otherwise H-covered 4H-SiC(11-20), reaction SiCl3CH3(g) → SiCl2CH3* + Cl* (dissociative adsorption; SiCl2CH3 goes to the C atom and Cl to the Si atom) at two bonded surface atoms (bare Si and bare C), 1.07 nm² cell by r2SCAN+rVV10 → TS bond length of the new Si-C bond 2.89 Å, TS bond length of the new Cl-Si bond 2.24 Å, TS bond length of the scissile Si-Cl bond 2.29 Å